First-principles data

crystal, space group, system, method, result
YTa2N4, Cmcm, -, r2SCAN meta-GGA, r2SCAN work of adhesion W_ad to α-Al₂O₃(0001) 1.59 J/m²; W_ad/W_coh on α-Al2O3(0001) (r2SCAN) 0.42
hexagonal Ti2Ge, "P-62m, hexagonal", -, r2SCAN meta-GGA, r2SCAN work of adhesion W_ad to α-Al₂O₃(0001) 1.26 J/m²
TaVC, Pnma, partner: sapphire(0001), r2SCAN meta-GGA, r2SCAN work of adhesion W_ad to α-Al₂O₃(0001) 1.92 J/m²; W_ad/W_coh on α-Al2O3(0001) (r2SCAN) 0.28; interfacial energy with sapphire(0001) (r2SCAN) 3.38 J/m²
monoclinic Al6Ni6Ta5Hf, "Cm, monoclinic", partner: sapphire(0001), r2SCAN meta-GGA, r2SCAN work of adhesion W_ad to α-Al₂O₃(0001) 2.80 J/m²